- tetragonal CdAg2SiSe4 in No. 121, +1% axial strain in the [001] direction: DFT (LDA) strain-induced change in total energy 0.224 meV/atom, longitudinal stress in uniaxial tension (+) or compression (−) 0.319 GPa
- BaAs2B2O7 in R32: MACE-MPA-0+D3(BJ) (machine-learned potential) average volume per atom 13.1 Å³/atom
- tetragonal SnCa3Te4 in No. 121: DFT-r2SCAN formation energy per atom -1.22 eV per atom
- monoclinic GaYSi2O7 in No. 5: DFT-r2SCAN crystal density 4.339 g/cm^3, average nearest-neighbor distance 1.706 Å, a-axis lattice constant 6.582 Å, unit cell dimension b 8.386 Å, unit-cell edge length c 4.605 Å, angle β between the conventional lattice vectors a and c 100.3 deg
- Al5P3O3 in Pmm2: DFT-PBEsol formation energy per atom -1.46 eV per atom
- hexagonal PdNbS2 in No. 187: DFT-PBEsol DOS within ~0.2 eV of EF 0.479 states/eV per atom, average electron speed at the Fermi level 3.673 10⁵ m/s, Voigt–Reuss–Hill shear modulus 50.94 GPa, isotropic Young's modulus in the Voigt–Reuss–Hill (VRH) scheme 134.6 GPa, elastic constant C11 172.7 GPa, elastic constant C12 56.13 GPa
- BaCa3Te4 in P4/mmm: DFT-HSE06 formation energy per atom -1.84 eV per atom
- cubic aluminum arsenide in No. 205: M06-SX theoretical minimum vertical band gap 1.156 eV [experiment: AlAs (phase not stated): smallest direct gap = 3.13 eV (4 K)]
- monoclinic CaK2I3Br in No. 8: DFT-r2SCAN formation energy per atom -1.98 eV per atom
- tetragonal Cd4S2SeTe in No. 99: DFT-r2SCAN DOS within ~0.2 eV of EF 0.088 states/eV per atom
- rhombohedral AlGa3BN5 in No. 160: DFT-HSE06 theoretical VBM–CBM gap 3.82 eV
- BaCaPt2N2 in P-4m2: rev-vdW-DF2 theoretical VBM–CBM gap 0.00 eV
- Sc2O2Se in P-3m1: TASK theoretical minimum vertical band gap 3.063 eV
- rhombohedral AlBP2 in No. 160: HLE17 theoretical VBM–CBM gap 1.60 eV
- orthorhombic Al4NPAs2 in No. 38: DFT-r2SCAN average volume per atom 18.6 Å³/atom
- hexagonal RuZr2HfN4 in No. 187: DFT-PBEsol minimum optical phonon frequency ω_min at the Γ point (imaginary modes negative) -292.4 cm⁻¹